* hafnium diboride (HfB2) (space group P6/mmm), iron diffusion via vacancies, substitutional on the Hf site, paired with V_Hf: RPBE on r2SCAN geometries (remark: not checked against measurements; an upper bound; activation energies built on it missed their lab check) activation energy for migration within the (001) plane 4.78 eV, highest saddle-point energy for solute jumps, relative to the most stable solute–vacancy pair 1.98 eV
* diffusion of the pair of substitutional Al and a vacancy on Si sites along the (113) twin boundary in C54 TiSi2, cell setting with a < b < c: RPBE (remark: not checked against measurements; may depend on the cell's width) barrier height for diffusive migration along [1-10] 1.21 eV, E_a for in-plane migration perpendicular to [1-10] 2.16 eV, lowest-direction migration energy relative to bulk 0.50 eV, migration barrier in the easiest direction minus the bulk's, plus the segregation energy -1.79 eV
* diffusion of the pair of substitutional Ru and a vacancy on Al sites along the Σ5 (310)[001] symmetric tilt grain boundary in L12 Al3Sc: DFT-PBEsol (remark: not checked against measurements) barrier height for diffusive migration along [001] 2.45 eV, barrier height for diffusive migration along [1-30] 3.61 eV, lowest-direction migration energy relative to bulk 0.45 eV, migration barrier in the easiest direction minus the bulk's, plus the segregation energy -2.11 eV